- SiMe3(NHSiMe3) adsorbed on bare Ge(100), with buckled dimers (p(2×2)), undissociated, 0.78 molecules/nm²: rev-vdW-DF2//r2SCAN+rVV10 (remark: the same calculation in r2SCAN+rVV10 missed its lab check) E_slab+ads − E_slab − E_ads,free -0.61 eV
- Mo incorporated at one Si lattice site in the surface plane of CoSi(100) with mixed Co–Si termination: r2SCAN+rVV10 on rescaled rev-vdW-DF2 geometries (remark: the same calculation in rev-vdW-DF2 missed its lab check on pure metals; the slab may have a lower magnetic state; the clean slab may be magnetic) substitution energy of Mo for Si relative to bulk Mo and bulk Si 2.08 eV
- fluorinated (1̄11) surface of monoclinic HfO₂ with 18.3 F atoms per nm², F atom (bonded to C; one of 6 alike) of intact adsorbed hexafluoroacetylacetone (enol), adsorbed at an areal density of 0.76/nm²: HSE06 ΔSCF on r2SCAN+rVV10 geometries (remark: its lab check passed, but had no case like this; the surface is metastable, as it has a lower form; a bond of the surface opens) EB(F 1s) (adsorbate-free surface E_vac = 0, calibrated to one experimental line) 694.44 eV
- wurtzite BeO doped with 8.33% Zn on the cation sites, fully relaxed Be₄₄Zn₄O₄₈ supercell, one special quasi-random structure: DFT (PBEsol) (remark: not checked against measurements) cell length a 2.740 Å, unit-cell parameter c 4.443 Å
- di-sec-butylamine adsorbed on α-cristobalite SiO2(101) with 4.9 single silanols per nm², undissociated, 0.61 molecules/nm²: rev-vdW-DF2//r2SCAN+rVV10 (remark: the same calculation in r2SCAN+rVV10 missed its lab check) E_slab+ads − E_slab − E_ads,free -1.05 eV
- nickel silicide (NiSi) (Pnma), migration of the In interstitial, lattice parameters b < a < c: RPBE on r2SCAN geometries (remark: not checked against measurements) Em along [010] 1.63 eV, activation energy for migration in three dimensions 2.12 eV, dissolution energy of In at the rate-limiting saddle point (reference: bulk indium) 5.36 eV
- gas-phase DI process e⁻ + SnCl₃(OCH₂CF₃) → 2e⁻ + SnCl₃⁺ + OCH₂CF₃: ωB97M-V//ωB97X-D3(BJ) (remark: not checked against measurements) thermochemical threshold at 0 K 11.81 eV
- lutetium palladium silicide (LuPd₂Si₂) (I4/mmm): r2SCAN meta-GGA (remark: not checked against measurements) SF, summed over both spins 27.7 Å⁻², vF (Fermi-surface average) 7.09 ×10⁵ m/s, DOS at EF 0.415 states/(eV atom)
- cubic (zinc blende) Al₀.₆₇Sc₀.₃₃N with 18.8 cation% substitutional Zn and compensating N vacancies (6.25% of N sites), fully relaxed Al₂₃Sc₁₆Zn₉N₄₅ supercell, one special quasi-random structure: DFT (PBEsol) (remark: not checked against measurements) total energy relative to the wurtzite structure 114.7 meV per formula unit
- formation of acac* and O* from CH₃C(O)₂CHC(CH₃)O* on the (0001) surface of Ru, acac: acetylacetonate: r2SCAN+rVV10//rev-vdW-DF2 (remark: not checked against measurements) ΔE of reaction with adsorbates at infinite separation -1.23 eV
- the gas-phase dissociative electron attachment e⁻ + MoCl2(CO)2 → MoCl2(CO)⁻ + CO: B2GP-PLYP-D3(BJ)//ωB97X-D3(BJ) (remark: not checked against measurements) thermochemical threshold at 0 K -0.51 eV
- Rh (Fm3̄m), brittle cleavage along a (111) sheet of Be solutes occupying Rh lattice sites, Γ_Be = 4.0 nm⁻² (1 per 4 primitive 2D cells), cell charge q = 0, cleaved between atomic planes spaced by 2.19 Å: RPBE on rescaled r2SCAN geometries (remark: not checked against measurements; may be of another magnetic state) W_sep(with Be) − W_sep(pure) per Be atom for rigid cleavage 0.13 eV, σ_max of the rigid traction–separation curve (estimated at the r²SCAN peak position) 29.6 GPa, relative change in cohesive strength vs. the pure crystal (estimated at the r2SCAN peak-stress separation) -0.8 %
- near-interface Ga dangling bond with three As back-bonds at HfO₂/GaAs(110), 1.0 Å into the GaAs from interface 2, the lower (110) face of GaAs against HfO2, total charge 0, reaction: Ga• + HF → Ga-F + H: LC-ωPBE (remark: one path at one site in one model; the released atom ends up bonded, not free; not checked against measurements) energy of the reaction-path starting point relative to the neutral dangling bond and HF at infinite separation 0.27 eV, formation energy of the final state from the neutral dangling bond and gas-phase HF -0.97 eV, ΔE_rxn (separated reactants → separated products) 0.28 eV
- L12 NbRu3 (Pm-3m), r2SCAN structure: HSE06 hybrid DFT ρ₀λ product (constant mean free path approximation) 4.91 ×10⁻¹⁶ Ω m²
- the aqueous cleavage of the Si-F bond of Si(OSiH3)2(OH)-F (a cluster model of fluorinated SiO2) by water, 3 further explicit waters, in pure water, associative path: ωB97M-V/SMD//B3LYP-D4 (remark: this method missed its lab check) ΔG‡ at 25 °C (maximum rise in G from the reactants or any prior minimum) 64.7 kJ mol⁻¹, base-10 logarithm of the per-bond Eyring rate (s⁻¹) in neat water at 25 °C 1.5
- monoclinic (P21/c) ZrO2 with La on 6.25% of the cation sites, Y on 6.25% of the cation sites and compensating vacancies on 3.12% of the O sites, stress-free, one quasi-random Zr28La2Y2O62 cell: r2SCAN meta-GGA (remark: not checked against measurements) theoretical band gap Eg (counting any defect levels) 4.2 eV
- model structure 2 for the SiO₂-on-Si(001) system, Si atom (bonded to 3 O at 1.62 to 1.64 Å and 1 Si at 2.43 Å; 1.3 Å from the defect's centre; 2.9 Å into the amorphous SiO2 from the interface) at an O vacancy (charge 0; 3.9 Å into the amorphous SiO2 from the interface) in a stack: HSE06 ΔSCF (remark: atoms' shifts narrowly missed their lab check; one small model of the interface; the frozen core made Si's shifts 12% too large in test molecules) ΔEB(Si 2p) relative to the same atom in the defect-free system -0.49 eV
- gas-phase dissociation Mo(C2Me2)(CO)4⁺ → Mo(C2Me2)(CO)3⁺ + CO, C2Me2: 2-butyne: ωB97M-V//ωB97X-D3(BJ) (remark: not checked against measurements; far from the other functionals) energy of dissociation at 0 K 1.44 eV
- cubic (zinc blende) GaN with 12.5 cation% substitutional Zn and compensating N vacancies (4.17% of N sites), fully relaxed Ga₄₂Zn₆N₄₆ supercell, one special quasi-random structure: DFT (PBEsol) (remark: not checked against measurements) total energy relative to the wurtzite structure 28.3 meV per formula unit
- single Cu atom adsorbed on a pseudomorphic Mo bilayer on W(110): r2SCAN+rVV10 (remark: the added element's arrangement is assumed) nearest-neighbor Mo distance at the lowest-energy site 2.50 Å, height above the topmost atom of the clean surface at the most stable adsorption site 1.88 Å, Bader charge at the preferred adsorption site -0.28 e, absolute Hirshfeld spin moment of the adatom at its most stable site 0.00 Bohr magnetons
- CuAu-ordered GaAlAs₂, N substitutional on As, alloy with an ordered atomic arrangement: r2SCAN meta-GGA Bader charge of the N atom in charge state 0 -2.01 e
- silver cluster (n = 6) on a bare TaN(100) substrate in the distorted cubic phase, lowest-lying isomer found, unreacted with the support: r2SCAN+rVV10 (remark: this method missed its lab check; a larger cell may hold a lower, longer shape; the slab's magnetism may be an artefact; a soft, vacancy-free slab, unlike the real crystal) dissociation energy for loss of one atom as an isolated adatom 0.88 eV
- cleavage of adsorbed CNH₂ into adsorbed CNH and one H adatom on the Si-terminated (021) face of TiSi₂ in the C49 structure (lattice constants ordered a < c < b): harmonic transition-state theory on RPBE//rev-vdW-DF2 log10(kf/s⁻¹) at 200 °C 3.5, log10(kf/s⁻¹) at 300 °C 5.2, log10(kf/s⁻¹) at 400 °C 6.5, 300 °C reverse rate constant per site at unit coverages, log10(k/s⁻¹) 4.4
- isolated neutral Sr–Ir atom pair, lowest state found, E(AB) − E(A) − E(B): scalar-relativistic Hartree-Fock (remark: not checked against measurements) interaction energy at a separation of 0.35 Å 9916.8 eV, interaction energy at a separation of 0.4 Å 6829.3 eV, interaction energy at a separation of 0.45 Å 4805.5 eV, interaction energy at a separation of 0.5 Å 3403.4 eV, interaction energy at a separation of 0.6 Å 1808.5 eV, interaction energy at a separation of 0.7 Å 1043.5 eV
- GaAs (F-43m), ordered alloy with S on 1 of 8 As sites, neutral Ga8As7S cell of symmetry F-43m, in tension along [111], other stresses relaxed: r2SCAN meta-GGA Cauchy stress at 11.9% tensile strain 9.44 GPa, Cauchy stress at 12.5% tensile strain 9.28 GPa, Cauchy stress at 15% tensile strain 8.97 GPa
- SiCl₂(OCH₂CF₃)⁺ (rearranged) + Cl + 2e⁻ channel in the electron ionization of gas-phase SiCl₃(OCH₂CF₃): PBE0-D3(BJ)//ωB97X-D3(BJ) (remark: not checked against measurements) thermochemical threshold at 0 K 11.45 eV
- aqueous ionization of [CeCl₂(H₂O)₇]⁺ to [CeCl₂(OH)(H₂O)₅] and H⁺ accompanied by H₂O loss: r2SCAN-D4/SMD//B3LYP-D4 with no outer waters and a literature proton hydration energy (remark: the same calculation in ωB97M-V/SMD missed its lab check; the method's mean absolute error on like measurements is 4.0 log units; Ce's f orbital was held fixed, which can move it by several kJ/mol) acid dissociation exponent at 25 °C 8.6
- wurtzite Al₀.₇₅Sc₀.₂₅N doped with 2.08% B on the cation sites, fully relaxed Al₃₅Sc₁₂BN₄₈ supercell, one special quasi-random structure: DFT (PBEsol) (remark: the same calculation in r2SCAN+rVV10 missed its lab check) ordinary component of the high-frequency dielectric tensor, E ⊥ c 5.24, extraordinary component of the high-frequency dielectric tensor, E ∥ c 5.52
- Σ83 (735)[11-2] symmetric tilt grain boundary in rock-salt TiC: r2SCAN meta-GGA r_void,max (void center to nearest nucleus) 2.08 Å
- amorphous solid RhAl, melt-quenched, static structure: LDA + Kubo-Greenwood on PBEsol geometries (remark: the same calculation in r2SCAN missed its lab check on glasses; a learned potential made the glass) ρ0 173 μΩ·cm
- gaseous RuF2Cl⁻, quintet, anion of: chlorodifluororuthenium: B2GP-PLYP-D3(BJ)//ωB97X-D3(BJ) spin-state splitting E_triplet − E_quintet (no ZPE) 0.35 eV
- clean Cu(111) surface, reaction Ru(tmm)(CO)3 → Ru(CO)3* + tmm* (Ru(tmm)(CO)3 = tricarbonyl(trimethylenemethane)ruthenium) at a full inhibitor layer of butylphosphonic acid (bound by BuPO3H2 → PC4H10O3* + ½ H2; 5.4 per nm²), supercell area 1.48 nm², p_gas = 10 Pa: transition-state theory on rev-vdW-DF2//r2SCAN+rVV10 (remark: not checked against measurements; a surface atom is drawn up, over an unknown barrier; from a constrained structure, not a true saddle; its electronic state is in doubt; the final products' energy is unknown; with estimated vibrations) log10 of the net rate per site in s⁻¹ at 150 °C, for this reaction in the absence of competing ones -35.3, log10 of the net rate per site in s⁻¹ at 250 °C, for this reaction in the absence of competing ones -28.7, log10 of the net rate per site in s⁻¹ at 350 °C, for this reaction in the absence of competing ones -24.1